Calculated properties

Crystal; Symmetry; Theory; Density [g/cm³]; Mean distance to the nearest neighbour [Å]; Lattice constant a [Å]; Mean distance from the Bi site to its 6 nearest neighbours [Å]; measured
simple cubic bismuth; Pm-3m; r²SCAN; 10.07; 3.255; 3.255; 3.255; Bi (phase not stated): density 9.8 g/cm³ (solid phase)